Computed values

Crystal, System, Method, Remark, "Solute binding energy relative to a substitutional site in bulk RuAl, negative if bound [eV]"
W substituting for Al at the Σ9 (221)[1-10] symmetric tilt grain boundary in CsCl-type RuAl, "solute swapped for an Al atom 1.7 Å from the plane of the boundary, one per 0.80 nm² of boundary area", DFT-r2SCAN, not checked against measurements, 0.39